DFT results

1. HfNb2N (space group P4/nmm), +2% biaxial strain in the (001) plane: r²SCAN+SOC strain energy E$_{s}$ 10.87 meV per atom, mean in-plane normal stress in the tension-positive convention 5.385 GPa
2. Mo5W (space group Cmmm): PBEsol cell volume per atom 15.4 A^3/atom
3. AsAu$_{4}$CuGa (space group No. 123): PBEsol D(E) averaged from about 0.2 eV below to about 0.2 eV above E$_{F}$ 0.343 states/eV per atom
4. AuF$_{6}$Nb (space group No. 225): SevenNet-l3i5+D3(BJ) (machine-learned potential) (remark: without LO-TO splitting) ω$_{max}$(Γ) 650 cm-1
5. CrMoNi8 (space group P4/m): WC (remark: doubtful: it includes the strain energy of another functional's geometry) E$_{f}$ -0.07 eV/atom
6. Ga$_{2}$In$_{3}$N$_{8}$Sc$_{3}$ (space group No. 10): PBEsol E$_{f}$ -0.68 eV/atom
7. Mg$_{4}$PbSeTe$_{4}$ (space group No. 139), at 4 GPa: r2SCAN a 4.151 Å, unit-cell edge length c 29.27 Å, mass density 5.886 g/cm^3, ⟨d$_{NN}$⟩ 2.860 Å, minimum first-shell distance around Pb 2.935 Å, longest Pb–neighbour distance in the first coordination sphere 3.071 Å
8. AsTe$_{2}$ (space group No. 12), on the lattice of SbTe2: r²SCAN+D3(BJ) (remark: without LO-TO splitting) ω$_{max}$(Γ) 221 cm-1
9. CdSeTeZn (space group No. 25), +3% biaxial strain in the (001) plane, other dimensions held: SOGGA strain energy E$_{s}$ 15.27 meV per atom, mean in-plane normal stress in the tension-positive convention 2.945 GPa
10. MgSc2O4 (space group Imma): PBEsol (remark: without LO-TO splitting) ω$_{max}$(Γ) 691 cm-1
11. Fe$_{2}$MnNZn (space group No. 123), +2% biaxial strain in the (110) plane: r2SCAN (remark: without LO-TO splitting) ω$_{max}$(Γ) 719 cm-1
12. Nb$_{2}$SSe$_{3}$ (space group No. 156): r²SCAN+D3(BJ) E$_{f}$ -1.06 eV/atom